TiAl₂ in No. 65, Ru_Ti, 1/12 substitution
functional: r2SCAN
electronic density of states near the Fermi level (within about 0.4 eV): 0.468 states/eV per atom

V3Ru5 in Pbam, Mo substituting for V (8-fold site), 1 in 12
functional: r2SCAN
electronic density of states near the Fermi level (within about 0.4 eV): 0.528 states/eV per atom

Pd7GaAs2Te2 in I4/mmm, I substituting for Te, 1 in 4
functional: HSE06
electronic density of states near the Fermi level (within about 0.4 eV): 0.273 states/eV per atom

rock-salt HfN in Fm-3m, Ag substituting for Hf, 1 in 27
functional: HISS
remark: doubtful
electronic density of states near the Fermi level (within about 0.4 eV): 0.206 states/eV per atom

ordered PtSe₁.₅Te₀.₅ in No. 6
functional: LDA
electronic density of states near the Fermi level (within about 0.4 eV): 0.321 states/eV per atom

TaCo₂B₄ in No. 71, Oᵢ (q = 0), calculated in a cell of 35 atoms
functional: r2SCAN
electronic density of states near the Fermi level (within about 0.4 eV): 0.355 states/eV per atom

WMo₂Al in No. 131, Mo_Al (q = 0), calculated in a cell of 32 atoms
functional: r2SCAN
electronic density of states near the Fermi level (within about 0.4 eV): 0.485 states/eV per atom

Heusler NbCo₂Al, Cu_Co, 12.5% Cu doping
functional: GAM
electronic density of states near the Fermi level (within about 0.4 eV): 0.427 states/eV per atom
spin polarization near the Fermi level: 2.29 %
net spin magnetisation per cell: 7.309 Bohr magnetons
largest local magnetic moment (spin contribution): 1.310 Bohr magnetons

TiMo₃Si₂C₆ in No. 156, B_C (site 5 of 6), 1/24 substitution
functional: r2SCAN
remark: doubtful: the cells may differ in a second way, such as a distortion that only some of them made, so their differences needn't come from the stated change
electronic density of states near the Fermi level (within about 0.4 eV): 0.398 states/eV per atom

AgTlRhF₆ in No. 149, Tlᵢ (q = 0), calculated in a cell of 27 atoms
functional: r2SCAN
electronic density of states near the Fermi level (within about 0.4 eV): 0.442 states/eV per atom
spin polarization near the Fermi level: -51.05 %
net spin magnetisation per cell: 2 Bohr magnetons
largest local magnetic moment (spin contribution): 0.373 Bohr magnetons

TaNbMo4P6 in P-6m2, neutral Mo vacancy (site 1 of 2), 48-atom cell
functional: SOGGA
electronic density of states near the Fermi level (within about 0.4 eV): 0.427 states/eV per atom

MgLaRhSi₂ in No. 119, Sb_Si, 1/10 substitution
functional: EV93
electronic density of states near the Fermi level (within about 0.4 eV): 0.442 states/eV per atom

Ti₂MoC₂Si in No. 187
functional: r2SCAN-L
electronic density of states near the Fermi level (within about 0.4 eV): 0.429 states/eV per atom

BaPd2Al9 in P6/mmm, neutral Pd vacancy, 24-atom cell
functional: r2SCAN
electronic density of states near the Fermi level (within about 0.4 eV): 0.312 states/eV per atom

Mn₂Co₃Ga in No. 164
functional: GAM
electronic density of states near the Fermi level (within about 0.4 eV): 1.071 states/eV per atom
spin polarization near the Fermi level: -13.37 %
largest local magnetic moment (spin contribution): 3.087 Bohr magnetons

Zr₂Ti₂CrN₅ in No. 160, Ti_Zr (q = 0) (site 2 of 2), calculated in a cell of 40 atoms
functional: PBEsol
electronic density of states near the Fermi level (within about 0.4 eV): 0.385 states/eV per atom
spin polarization near the Fermi level: -3.36 %
net spin magnetisation per cell: 7.965 Bohr magnetons
largest local magnetic moment (spin contribution): 1.938 Bohr magnetons